Simulation summary

Compound  Theory  Height h of S above the top atoms of the bare surface [Å]  off-site displacement of S [Å]  Shortest d(S–Ru) [Å]  AIM atomic charge q_S [e]  Maximum host-atom displacement [Å]
Ru(0001) with one top-layer Ru atom replaced by S  rev-vdW-DF2  0.24  0.60  2.39  -0.54  0.15